Task: estimate the ωB97X-D3(BJ) result for gaseous PtCl2(CO)2⁻ (doublet, anion of: dicarbonyldichloroplatinum).
Answer: largest C-Pt-Cl angle 174 degrees and Cl-Pt-Cl angle 92 degrees